DFT results

Calculations on In substituting for Hg (4-fold site) in Hg2TeBr3 (P21/c) (6.25% In) with r2SCAN+D3(BJ) yield a lattice constant a of 7.549 Å, a lattice constant b of 10.14 Å, a lattice constant c of 11.56 Å, a mean distance from the doped site to its 4 nearest neighbours of 2.885 Å and a change in volume per atom of 0.362 %.
Calculations on a neutral Mg vacancy (site 2 of 2) in Mg2CdSn3O6 (Cm) (48-atom cell) with HSE06+D3(BJ) yield a calculated widest gap near the Fermi level of 2.249 eV and a calculated gap between filled and empty levels of 0.000 eV.
With HISS, we obtain for a slab cut parallel to the (101) plane of Ta3B2 (about 9 Å thick, with V for the outermost Ta) a density of states within about 0.2 eV of the Fermi level of 0.284 states/eV per atom.
With r2SCAN meta-GGA, we obtain for the point defect Sn_{Sb} in Al3BP3Sb (Amm2) (1 in 4) a lattice constant a of 3.813 Å, a lattice constant b of 7.591 Å, a lattice constant c of 11.07 Å, a mean distance from the doped site to its 4 nearest neighbours of 2.492 Å and a change in volume per atom of -0.020 %.
With HSE06 hybrid DFT, we obtain for the point defect Pb_{Sn} in RaB2SnO6 (R-3) (1 in 7) a lattice constant a of 5.077 Å, a lattice constant c of 18.12 Å, a mean distance from the doped site to its 6 nearest neighbours of 2.140 Å and a change in volume per atom of 0.818 %.
With HSE06 hybrid DFT, we obtain for the point defect P_{Se} (next to 1 Cd and 3 Mg) in MgCdZnSe3 (P3m1) (1 in 12) (remark: doubtful) a net spin moment of the cell of 1 μB.
Calculations on BaFeSi3 (100) (I4mm) (8.5 Å film) with HSE06 hybrid DFT (remark: doubtful: it includes the strain energy of another functional's geometry) yield a surface energy of -0.20 J/m2.
With BEEF-vdW, we obtain for Pd6InSb (P-6m2) a density of states within about 0.4 eV of the Fermi level of 0.451 states/eV per atom.
With HSE06 hybrid DFT, we obtain for IrNi5Zn4 (110) (P4/mmm) (5.6 Å film) a density of states within about 0.2 eV of the Fermi level of 0.351 states/eV per atom.
With HSE06 hybrid DFT, we obtain for the point defect Se_{S} (site 3 of 4) in Ca2GeS4 (P21) (1 in 16) a substitution energy of 0.24 eV.
Calculations on GdP5 (P21/m) with PBEsol+SOC yield a net magnetic moment of 1.16 μB/atom.
Experiment gives BiVO4 (C2/c) a bulk modulus of 150 GPa. With DFT (PBEsol), we obtain for tetragonal zircon BiVO4 (I41/amd) a bulk modulus of 122 GPa.